DFT results

r²SCAN+rVV10 run on glassy GeSe2, reaction Ge-Se + H2S → Ge-SH + H-Se of one molecule with one Ge-Se bond, at one 2.44 Å bond picked for a low transition state, with the attacked Ge bonded to 2 Se, and the leaving Se to 2 Ge at an angle of 94° to the bond, with the molecule beside it, before it reacts (remark: a learned potential made the glass) finished: net Bader charge of the germanium atom under attack = 0.71 e, Bader charge q(Se) of the leaving atom = -0.54 e, Bader charge of the molecule-derived S = 0.04 e, transferred-H Bader charge = -0.02 e